compound; system; functional; remark; Ta_Si defect formation energy with chemical potentials from solid Ta and solid Si [eV]; seg. energy (ref. like site at depth 5.4 Å, negative favors this site) [eV]
Ta on one top-plane Si site of the Si-terminated C49-TiSi2(021) surface; axes a < c < b; RPBE on rescaled rev-vdW-DF2 geometries; "the same calculation in rev-vdW-DF2 missed its lab check on pure metals; the real surface would probably be partly covered by its own adatoms; metastable, as the impurity lies lower away from the site"; 1.84; 0.46